Computed values

Compound; Space group; Method; Formation energy [eV per atom]
ordered Zr0.5Hf0.5N; P-6m2; DFT (PBEsol); -1.94